Computed values

crystal	symmetry	method	isochoric specific heat at 298 K [J/(g K)]
MnSe2O5	C2/c	r2SCAN+U	0.531
Cu2Al2Te3S	C2	r2SCAN+rVV10	0.309
BaFe2Se3	Pm	r2SCAN+rVV10	0.293
PbBiO(PO4)	P-1	DFT (r2SCAN)	0.281